DFT results

| Compound | Case | Theory | Remark | Result |
|---|---|---|---|---|
| amorphous In-Ga oxide (In:Ga = 1:5) | O atom (bonded to 3 Ga; 3.84 Å from the defect) at an O vacancy holding one H (charge -1; as H on metal; the missing O was bonded to 1 In and 2 Ga; nearest metals Ga at 1.6 Å, In at 1.7 Å, Ga at 2.2 Å, Ga at 3.3 Å and In at 3.4 Å) | LAK on r2SCAN geometries | such values missed their lab check; a learned potential made the glass; metals trap two of the electrons, and in HSE06 such forms are almost never as stable as charge +1; includes a lasting rearrangement of the glass | ¹⁷O quadrupole coupling constant (C_Q) 6.13 MHz |
| amorphous oxide of Ga and Zn in the atomic ratio 1:1 | O atom (bonded to 1 Ga and 3 Zn; 3.50 Å from the defect) at an O vacancy holding one H (charge +1; as H on metal; the missing O was bonded to 1 Ga and 2 Zn; nearest metals Zn at 2.0 Å, Ga at 2.1 Å, Zn at 2.3 Å, Ga at 2.9 Å and Ga at 3.2 Å) | HSE06 on r2SCAN geometries | such values missed their lab check; a learned potential made the glass | ¹⁷O quadrupole coupling constant (C_Q) -2.22 MHz |
| amorphous In-Ga-Zn-O (In:Ga:Zn = 3:2:1) | O atom (bonded to 1 In, 2 Ga and 1 Zn at 1.85 to 2.25 Å), defect-free, quenched sample 4 | LAK on r2SCAN geometries | such values missed their lab check; a learned potential made the glass | ¹⁷O quadrupole coupling constant (C_Q) -2.44 MHz |
| amorphous Ga-Zn oxide (Ga:Zn = 1:5) | O atom (bonded to 1 Ga and 2 Zn; 3.76 Å from the defect) at interstitial H (charge +1; as a hydroxyl; nearest metals Zn at 2.5 Å, Zn at 2.5 Å, Ga at 2.7 Å, Zn at 2.9 Å and Zn at 3.3 Å) | r2SCAN | such values missed their lab check; a learned potential made the glass | ¹⁷O quadrupole coupling constant (C_Q) 4.44 MHz; asymmetry parameter of the nuclear quadrupole interaction 0.21 |
| a-In₂O₃ | O atom (bonded to 3 In; 3.17 Å from the defect) at interstitial H (charge -1; as a hydroxyl; nearest metals In at 2.6 Å, In at 2.7 Å, In at 2.7 Å, In at 2.9 Å and In at 2.9 Å) | r2SCAN | such values missed their lab check; a learned potential made the glass; metals trap two of the electrons, and in HSE06 such forms are almost never as stable as charge +1; includes a lasting rearrangement of the glass | ¹⁷O quadrupole coupling constant (C_Q) 4.23 MHz; asymmetry parameter of the nuclear quadrupole interaction 0.85 |
| amorphous In-Ga oxide (In:Ga = 3:1) | O atom (bonded to 2 In and 1 Ga; 2.78 Å from the defect) at an O vacancy holding one H (charge +1; as H on metal; the missing O was bonded to 4 In; nearest metals In at 2.2 Å, In at 2.4 Å, In at 2.6 Å, In at 2.7 Å and Ga at 2.9 Å) | LAK on r2SCAN geometries | such values missed their lab check; a learned potential made the glass | ¹⁷O quadrupole coupling constant (C_Q) 4.06 MHz |
| amorphous In-Ga-Zn-O (In:Ga:Zn = 1:1:4) | O atom (bonded to 2 In and 2 Zn; 2.34 Å from the defect) at interstitial H (charge -1; as H on metal; nearest metals In at 1.8 Å, In at 2.1 Å, Zn at 2.2 Å, Zn at 2.4 Å and Zn at 3.2 Å) | LAK on r2SCAN geometries | such values missed their lab check; a learned potential made the glass; usually not the lowest form at this charge; the sign means little, as η is near 1 | ¹⁷O quadrupole coupling constant (C_Q) 2.14 MHz |
| amorphous In-Ga-Zn-O (In:Ga:Zn = 2:1:2) | O atom (bonded to 3 In at 2.10 to 2.18 Å), defect-free, quenched sample 5 | LAK on r2SCAN geometries | such values missed their lab check; a learned potential made the glass | ¹⁷O quadrupole coupling constant (C_Q) 3.68 MHz |
| amorphous In-Ga-Zn-O (In:Ga:Zn = 2:3:1) | O atom (bonded to 3 In and 1 Zn at 2.04 to 2.20 Å), defect-free, quenched sample 7 | LAK on r2SCAN geometries | such values missed their lab check; a learned potential made the glass; the sign means little, as η is near 1 | ¹⁷O quadrupole coupling constant (C_Q) -1.80 MHz |
| amorphous oxide of In and Zn in the atomic ratio 1:1 | O atom (bonded to 3 In and 1 Zn; 2.93 Å from the defect) at an O vacancy holding one H (charge +1; as H on metal; the missing O was bonded to 2 In and 2 Zn; nearest metals Zn at 1.9 Å, In at 2.1 Å, Zn at 2.6 Å, In at 3.0 Å and In at 3.6 Å) | HSE06 on r2SCAN geometries | such values missed their lab check; a learned potential made the glass; the sign means little, as η is near 1 | ¹⁷O quadrupole coupling constant (C_Q) -2.23 MHz |
| amorphous In-Ga-Zn-O (In:Ga:Zn = 1:3:6) | O atom (bonded to 1 In, 1 Ga and 1 Zn; 3.22 Å from the defect) at interstitial H (charge -1; as H on metal; nearest metals Zn at 1.6 Å, Zn at 1.7 Å, Zn at 2.9 Å, Zn at 3.1 Å and Zn at 3.2 Å) | LAK on r2SCAN geometries | such values missed their lab check; a learned potential made the glass; usually not the lowest form at this charge; includes a lasting rearrangement of the glass | ¹⁷O quadrupole coupling constant (C_Q) 5.89 MHz |
| amorphous In-Zn oxide (In:Zn = 2:1) | O atom (bonded to 3 In and 1 Zn; 2.91 Å from the defect) at an O vacancy holding one H (charge +1; as H on metal; the missing O was bonded to 3 In and 1 Zn; nearest metals In at 2.1 Å, In at 2.2 Å, In at 2.5 Å, Zn at 2.7 Å and In at 3.6 Å) | HSE06 on r2SCAN geometries | such values missed their lab check; a learned potential made the glass; includes a lasting rearrangement of the glass; the sign means little, as η is near 1 | ¹⁷O quadrupole coupling constant (C_Q) -2.63 MHz |
| amorphous In-Ga oxide (In:Ga = 1:1) | O atom (bonded to 2 In and 1 Ga; 3.68 Å from the defect) at an O vacancy (charge 0; the missing O was bonded to 1 In and 2 Ga; nearest metals In at 1.5 Å, Ga at 1.8 Å, Ga at 2.5 Å, Ga at 3.0 Å and Ga at 3.6 Å) | r2SCAN | such values missed their lab check; a learned potential made the glass | ¹⁷O quadrupole coupling constant (C_Q) 4.14 MHz; asymmetry parameter of the nuclear quadrupole interaction 0.56 |
| amorphous oxide of In and Zn in the atomic ratio 5:1 | O atom (bonded to 4 In at 2.07 to 2.22 Å), defect-free, quenched sample 7 | LAK on r2SCAN geometries | such values missed their lab check; a learned potential made the glass; the sign means little, as η is near 1 | ¹⁷O quadrupole coupling constant (C_Q) 2.34 MHz |
| amorphous In-Ga-Zn-O (In:Ga:Zn = 1:4:1) | O atom (bonded to 1 In, 2 Ga and 1 Zn; 2.61 Å from the defect) at interstitial H (charge -1; as H on metal; nearest metals Zn at 1.8 Å, In at 1.9 Å, Ga at 2.9 Å, Zn at 2.9 Å and In at 3.1 Å) | HSE06 on r2SCAN geometries | such values missed their lab check; a learned potential made the glass; usually not the lowest form at this charge | ¹⁷O quadrupole coupling constant (C_Q) 1.14 MHz |
| amorphous oxide of In and Ga in the atomic ratio 1:2 | O atom (bonded to 3 Ga; 2.48 Å from the defect) at interstitial H (charge -1; as H on metal; nearest metals Ga at 1.6 Å, Ga at 2.0 Å, Ga at 2.9 Å, Ga at 3.0 Å and In at 3.1 Å) | HSE06 on r2SCAN geometries | such values missed their lab check; a learned potential made the glass; usually not the lowest form at this charge | ¹⁷O quadrupole coupling constant (C_Q) 6.30 MHz |
| amorphous oxide of Ga and Zn in the atomic ratio 5:1 | O atom (bonded to 3 Ga at 1.85 to 1.91 Å) (the lower in coupling of 2 such), defect-free, quenched sample 6 | LAK on r2SCAN geometries | such values missed their lab check; a learned potential made the glass | ¹⁷O quadrupole coupling constant (C_Q) 5.35 MHz |
| a-Ga₂O₃ | O atom (bonded to 3 Ga at 1.82 to 1.95 Å) (the higher in coupling of 2 such), defect-free, quenched sample 8 | LAK on r2SCAN geometries | such values missed their lab check; a learned potential made the glass | ¹⁷O quadrupole coupling constant (C_Q) 5.16 MHz |
| amorphous Ga-Zn oxide (Ga:Zn = 1:2) | O atom (bonded to 1 Ga and 3 Zn; 3.84 Å from the defect) at interstitial H (charge +1; as a hydroxyl; nearest metals Ga at 2.2 Å, Ga at 2.4 Å, Zn at 2.5 Å, Zn at 2.7 Å and Zn at 2.9 Å) | HSE06 on r2SCAN geometries | such values missed their lab check; a learned potential made the glass | ¹⁷O quadrupole coupling constant (C_Q) -2.33 MHz |
| amorphous In-Zn oxide (In:Zn = 1:5) | O atom (bonded to 1 In and 2 Zn; to 1 In and 3 Zn without the defect; 1.47 Å from the defect) at interstitial H (charge +1; as a hydroxyl; nearest metals Zn at 2.3 Å, Zn at 2.3 Å, Zn at 2.6 Å, Zn at 2.6 Å and Zn at 2.7 Å) | r2SCAN | such values missed their lab check; a learned potential made the glass | ¹⁷O quadrupole coupling constant (C_Q) 2.28 MHz; asymmetry parameter of the nuclear quadrupole interaction 0.82 |
| amorphous oxide of In and Zn in the atomic ratio 1:3 | O atom (bonded to 1 In and 3 Zn at 1.96 to 2.41 Å), defect-free, quenched sample 6 | r2SCAN with semicore states | such values missed their lab check; a learned potential made the glass | ¹⁷O quadrupole coupling constant (C_Q) -3.82 MHz |
| amorphous oxide of Ga and Zn in the atomic ratio 2:1 | O atom (bonded to 2 Ga and 2 Zn; 3.98 Å from the defect) at an O vacancy with two H 3.4 and 5.8 Å away (charge +2; as one H on metal and a hydroxyl; the missing O was bonded to 2 Ga and 1 Zn; the metals nearest to the vacant site are Ga at 1.7 Å, Ga at 2.0 Å, Zn at 2.2 Å, Ga at 3.3 Å and Zn at 3.4 Å) | r2SCAN | such values missed their lab check; a learned potential made the glass; includes a lasting rearrangement of the glass | ¹⁷O quadrupole coupling constant (C_Q) -2.83 MHz; asymmetry parameter of the nuclear quadrupole interaction 0.59 |
| a-InGaZnO₄ | O atom (bonded to 2 In and 1 Ga; 2.90 Å from the defect) at an O vacancy (charge +2; the missing O was bonded to 1 In, 1 Ga and 2 Zn; nearest metals Zn at 1.9 Å, Ga at 2.0 Å, Zn at 2.4 Å, In at 2.5 Å and Ga at 3.2 Å) | LAK on r2SCAN geometries | such values missed their lab check; a learned potential made the glass | ¹⁷O quadrupole coupling constant (C_Q) 5.60 MHz |
| amorphous In-Ga-Zn-O (In:Ga:Zn = 3:1:1) | O atom (bonded to 3 In and 1 Zn; 2.44 Å from the defect) at interstitial H (charge +1; as a hydroxyl; nearest metals In at 2.4 Å, Zn at 2.5 Å, Zn at 2.6 Å, In at 2.6 Å and In at 2.6 Å) | HSE06 on r2SCAN geometries | such values missed their lab check; a learned potential made the glass; the sign means little, as η is near 1 | ¹⁷O quadrupole coupling constant (C_Q) -1.43 MHz |
| amorphous In-Ga-Zn-O (In:Ga:Zn = 10:1:1) | O atom (neighbours Ga at 1.84 Å (which has 4 O), In at 2.05 Å (6 O), In at 2.10 Å (5 O); 3.77 Å from the defect) at interstitial H (charge -1; as H on metal; nearest metals Zn at 1.9 Å, Ga at 2.0 Å, In at 2.1 Å, In at 3.1 Å and In at 3.1 Å) | HSE06 on r2SCAN geometries | such values missed their lab check; a learned potential made the glass; usually not the lowest form at this charge | ¹⁷O quadrupole coupling constant (C_Q) 4.70 MHz; asymmetry parameter of the nuclear quadrupole interaction 0.38 |
| amorphous In-Ga-Zn oxide (In:Ga:Zn = 2:1:1) | O atom (bonded to 2 Ga and 1 Zn; to 2 Ga and 2 Zn without the defect; 2.27 Å from the defect) at an O vacancy holding two H (charge 0; as two H on metals; the missing O was bonded to 1 In, 2 Ga and 1 Zn; nearest metals Ga at 1.7 Å, Zn at 1.8 Å, In at 2.2 Å, Ga at 3.1 Å and In at 3.7 Å) | r2SCAN | such values missed their lab check; a learned potential made the glass | ¹⁷O quadrupole coupling constant (C_Q) 4.95 MHz; asymmetry parameter of the nuclear quadrupole interaction 0.54 |
| amorphous In-Ga-Zn oxide (In:Ga:Zn = 3:1:2) | O atom (bonded to 3 In and 1 Ga; 3.32 Å from the defect) at interstitial H (charge +1; as a hydroxyl; nearest metals Zn at 2.5 Å, In at 2.5 Å, In at 2.8 Å, In at 2.9 Å and Ga at 2.9 Å) | LAK on r2SCAN geometries | such values missed their lab check; a learned potential made the glass | ¹⁷O quadrupole coupling constant (C_Q) 3.12 MHz |
| amorphous In-Ga-Zn-O (In:Ga:Zn = 2:1:3) | O atom (bonded to 1 In and 3 Zn; 3.29 Å from the defect) at an O vacancy holding one H (charge +1; as H on metal; the missing O was bonded to 4 In; nearest metals In at 2.1 Å, In at 2.2 Å, In at 2.4 Å, In at 2.7 Å and Zn at 3.0 Å) | r2SCAN | such values missed their lab check; a learned potential made the glass | ¹⁷O quadrupole coupling constant (C_Q) -3.85 MHz; asymmetry parameter of the nuclear quadrupole interaction 0.36 |
| amorphous oxide of In and Zn in the atomic ratio 1:2 | O atom (bonded to 1 In and 3 Zn at 1.89 to 2.28 Å), defect-free, quenched sample 4 | LAK on r2SCAN geometries | such values missed their lab check; a learned potential made the glass | ¹⁷O quadrupole coupling constant (C_Q) 2.26 MHz |
| amorphous oxide of In and Ga in the atomic ratio 2:1 | O atom (bonded to 1 In and 3 Ga; to 3 Ga without the defect; 3.87 Å from the defect) at an O vacancy holding two H (charge 0; as two H on metals; the missing O was bonded to 2 In and 2 Ga; nearest metals In at 1.9 Å, Ga at 2.1 Å, In at 2.1 Å, Ga at 2.9 Å and Ga at 3.4 Å) | LAK on r2SCAN geometries | such values missed their lab check; a learned potential made the glass; includes a lasting rearrangement of the glass | ¹⁷O quadrupole coupling constant (C_Q) 3.21 MHz |
| amorphous In-Ga-Zn-O (In:Ga:Zn = 1:2:1) | O atom (bonded to 1 In, 1 Ga and 1 Zn; 3.24 Å from the defect) at an O vacancy (charge 0; the missing O was bonded to 1 In and 2 Ga; nearest metals Ga at 1.6 Å, In at 1.9 Å, Ga at 2.4 Å, Zn at 2.8 Å and In at 3.6 Å) | HSE06 on r2SCAN geometries | such values missed their lab check; a learned potential made the glass | ¹⁷O quadrupole coupling constant (C_Q) 6.64 MHz |